DFT results

crystal; space group; case; theory; remark; result
wurtzite AlN; P63mc; C migration by the vacancy mechanism, path: the lowest for long-range travel within one plane, on N's site, paired with a vacancy of N, charge 0; r²SCAN; "a rival form or path lies close; not checked against measurements"; "pressure derivative of the migration barrier, dE_m/dP 5.0 Å³; biaxial strain sensitivity of the activation energy for migration, (001) plane, tension positive -33 meV/%; lower limit over orientations of the slope of hopping barrier versus tensile strain, uniaxial loading along [100] -34 meV/%; largest (most positive) strain coefficient of the migration energy among orientations, under uniaxial tension along [100] 24 meV/%"
missing O atom near the interface of amorphous Al2O3 with amorphous InGa3Zn2O8; -; 0.3 Å into the amorphous InGa3Zn2O8 from interface 1, total charge 0, reaction: the O vacancy + H2 → 2 H on its cations; HSE06 + transition-state theory with a kT/h prefactor; "one path at one site in one model; the products have a lower arrangement; not checked against measurements"; "log10 k_r (s⁻¹, ZPE-corrected, T = 125 °C) 4.2; log10 k_r (s⁻¹, ZPE-corrected, T = 400 °C) 8.0"
phosphosilicate glass with one P to eight Si (modelled as Si32P4O74); -; reaction Si-O + HCl → Si-Cl + H-O of one molecule with one Si-O bond, at one 1.63 Å bond picked for a low transition state, with the attacked Si bonded to 4 O, and the leaving O to 2 Si at an angle of 127° to the bond, with the molecule beside it, before it reacts; r2SCAN+rVV10; the glass is a bond-switching model; "atoms-in-molecules (AIM) charge on the Si undergoing attack 3.27 e; Bader charge q(O) of the leaving atom -1.62 e; Bader charge of the chlorine from the molecule -0.36 e; Bader effective charge of the H atom that undergoes transfer 0.35 e"
reaction Mo((CH3)3CN)2(N(CH3)2)2* → Mo(CH3C(CH2)(CH3)N)((CH3)3CN)(N(CH3)2)2* + H* on Mo/N-terminated β-Mo2N(001); -; -; harmonic transition-state theory on r2SCAN+rVV10//rev-vdW-DF2; "the same calculation in rev-vdW-DF2 missed its lab check on barriers; the program warned about an electronic state"; "log10 k_f(200 °C) in s⁻¹ 5.2; log10 k_f(300 °C) in s⁻¹ 6.4; log10 k_f(400 °C) in s⁻¹ 7.2; log10(k_rev/s⁻¹) at 300 °C, per site at unit coverages 3.8; log10 of the reaction probability per incident gas molecule at 300 °C 0.0"